With HSE06@PBE, we obtain for rhombohedral CdPbSTe(11$\bar{2}$0) surface (#160) (4.3 Å film) an electron affinity of 2.89 eV.

With PBEsol, we obtain for a thin film exposing the (100) face of ordered W$_{0.4}$Mo$_{0.6}$ (about 13 Å thick ({211} on the underlying cubic axes)) a density of states within about 0.2 eV of the Fermi level of 0.745 states/eV per atom.

With r2SCAN, we obtain for orthorhombic TiZnO$_3$(010) surface (#33) (5.1 Å film) an electron affinity of 3.41 eV.

With PBE+D4, we obtain for rhombohedral ordered Ga$_{0.5}$Al$_{0.5}$N(11$\bar{2}$0) surface (#160) (4.7 Å film) an ionization energy of 5.32 eV.

With PBEsol, we obtain for neutral V$_\text{N}$ (next to 3 Ta and 3 W) in trigonal WTaTiN$_3$ (#156) (24-atom cell, from the pure elements) a defect formation energy of 3.96 eV.

With PBEsol, we obtain for MgZnSe2 (R3m) (remark: doubtful: it includes the strain energy of another functional's geometry) an energy of formation of -0.91 eV/atom.

Calculations on the (010) surface of TiNbSi4 (Amm2) (5.3 Å film) with PBEsol yield a mean distance to the nearest neighbour of 2.484 Å, a distance between the film's outermost nuclei of 3.793 Å and a shortest distance between two atoms of 2.390 Å.

Calculations on trigonal WTaSSe$_3$ (#156) with optB88-vdW (remark: doubtful) yield a density of states within about 0.4 eV of the Fermi level of 0.391 states/eV per atom.